Simulation summary

With r2SCAN, we obtain for the (041) surface of Pd5CuIn2 [Pbam] a surface energy γ of 1.26 J/m^2. Calculations on a (33$\bar{1}$) slab of Al2 Ga1 P3 [Cc] with r2SCAN yield a surface energy γ of 1.00 J/m^2. With r2SCAN, we obtain for a (211) slab of cubic strontium ferrate(IV) a surface energy γ of 1.12 J/m^2. Calculations on the (0001) surface of NdAg3Te3 [R-3] with r2SCAN yield a surface energy γ of 0.35 J/m^2. Calculations on the (01-12) surface of InTiN2 [R-3m] with PBEsol yield a surface energy γ of 0.45 J/m^2. Calculations on the (211) surface of Zr3HgO [Pm-3m] with PBEsol yield a surface energy γ of 1.71 J/m^2. Calculations on the (210) surface of SnN2 [Pa-3] with r2SCAN yield a surface energy γ of 1.80 J/m^2. With r2SCAN+rVV10, we obtain for a (102) slab of kusachiite (copper bismuth oxide) a surface energy γ of 0.83 J/m^2. Calculations on a (121) slab of La1 Mo1 O3 [Pnma] with r2SCAN+U yield a surface energy γ of 1.46 J/m^2. Calculations on a (130) slab of lepidocrocite (iron oxyhydroxide) [Cmcm] with r2SCAN+U (remark: perhaps lowered by a distortion) yield a surface energy γ of 0.61 J/m^2. Experimentally, FeO2H (lepidocrocite (γ), Cmcm) has a mean surface energy of 0.62 J/m² (surface enthalpy, unhydrated surface). Calculations on a (111) slab of Al1 Cl4 I3 [Pmn2$_1$] with r2SCAN+rVV10 yield a surface energy γ of 0.10 J/m^2. With r2SCAN, we obtain for a (110) slab of Ge2 Mn1 [I4/mcm] a surface energy γ of 0.99 J/m^2.